* LuTiSn (P4/nmm): r²SCAN+SOC formation energy per atom -0.57 eV/atom
* AlIn3Se4 (Pm-3m), lattice parameters set to AlIn3Te4 values: LDA lowest zone-center optical phonon frequency (negative if imaginary) -132.7 cm-1